Calculations on brownmillerite Sr2MnGaO5 with GW (G0W0@r²SCAN) yield a computed band gap of 2.79 eV.
With r²SCAN, we obtain for ZrMnCu4 (F-43m) a permittivity at 633 nm (ε1) of -1.9 and a permittivity at 633 nm (ε2) of 22.
Calculations on Y2Ni (C2/m) with r²SCAN yield a bulk modulus of 52 GPa.
With r²SCAN, we obtain for CaTi2SnO6 (Amm2) an electron density of states mass of 2.6 m_e, an effective density of conduction states at 300 K of 1.1e+20 per cm³, a distance to the next conduction band of 1.03 eV, a hole mass of 1.3 m_e, a hole density of states mass of 2.2 m_e and an effective density of valence states at 300 K of 8.3e+19 per cm³.
Calculations on Sr2Mg2Ag (C2/c) with r²SCAN yield a nearest neighbours (Mg–Ag) of 2.83 Å and a nearest neighbours (Sr–Ag) of 3.41 Å.
Calculations on Ti2Co4Al3 (P-3m1) with r²SCAN yield a magnetic moment of 0.46 μB/atom.
Calculations on MnAuGa (P-6m2) with r²SCAN yield a quadrupole coupling size (Ga) of 38.7 MHz and a highest NQR line (Ga) of 19.4 MHz.
Calculations on Li2CuRhO4 (P2/m) with HSE06 yield a computed least direct gap of 0.73 eV.
With r²SCAN, we obtain for γ-Cu2V2O7 a nearest neighbours (V–O) of 1.66 Å and a nearest neighbours (Cu–O) of 1.88 Å.
Calculations on MnCu5Al6 (Immm) with r²SCAN yield a resistivity times mean free path along worst axis of 17.3 ×10⁻¹⁶ Ω m² and a spin polarisation of current of 27 %.
With r²SCAN, we obtain for OsP3O9 (P-1) a cohesive energy with spin-orbit coupling of 5.26 eV/atom.
With r²SCAN+U, we obtain for SnTaV2O8 (Cmmm) a states at Fermi level with spin-orbit coupling of 0.13 per eV per atom.
With r²SCAN, we obtain for TiNbIn (C2/m) a formation energy of -0.15 eV/atom.
With r²SCAN, we obtain for Zr6Sb2N (C2/m) a permittivity at 633 nm (ε1) of 2.3 and a permittivity at 633 nm (ε2) of 22.
Calculations on Zr6TaIn5 (Cmmm) with r²SCAN yield a nearest neighbours (Zr–In) of 3.00 Å and a nearest neighbours (Zr–Ta) of 3.03 Å.
With r²SCAN, we obtain for NiPd2As2 (Ibam) a quadrupole coupling size (As) of 29.8 MHz and a highest NQR line (As) of 15.3 MHz.
With r²SCAN+rVV10, we obtain for Er2H2IBr3 (P3m1) a formation energy of -1.65 eV/atom.
Calculations on C8H5Br2NO4 (P2_1/c) with r²SCAN+rVV10 yield a mean Bader charge (C) of 0.31 e, a mean Bader charge (H) of 0.09 e, a mean Bader charge (O) of -0.82 e, a mean Bader charge (N) of 0.36 e and a mean Bader charge (Br) of 0.01 e.
Calculations on CsSiF5 (Imm2) with r²SCAN yield an energy above hull of 51 meV/atom, a cohesive energy of 4.75 eV/atom and a density of 2.75 g/cm³.
Calculations on Ac3V2N6 (I4/mmm) with r²SCAN yield an interband ε2 (0.5 eV) of 1.3, an interband ε2 (0.75 eV) of 2.9, an interband ε2 (1 eV) of 2.4, an interband ε2 (1.25 eV) of 2.2, an interband ε2 (1.5 eV) of 4.0 and an interband ε2 (2 eV) of 7.9.
Calculations on ganomalite (Ca5Pb9MnSi9O33) with r²SCAN+U yield a hole mass (in the ab plane) of 35 m_e.
Calculations on Rb2SiTe3O12 (R-3m) with HSE06 yield a computed band gap of 2.75 eV.
Calculations on HgCdGe2O6 (C2/c) with r²SCAN yield an electron effective mass of 0.36 m_e.
Calculations on Cu2AlSe2S (Cc) with r²SCAN yield a plasma frequency of 2.41 eV, a rms Fermi velocity of 2.86 ×10⁵ m/s, a resistivity times mean free path of 25.7 ×10⁻¹⁶ Ω m², a lowest plasma frequency of 2.02 eV, a highest plasma frequency of 2.85 eV and a resistivity times mean free path along best axis of 17.8 ×10⁻¹⁶ Ω m².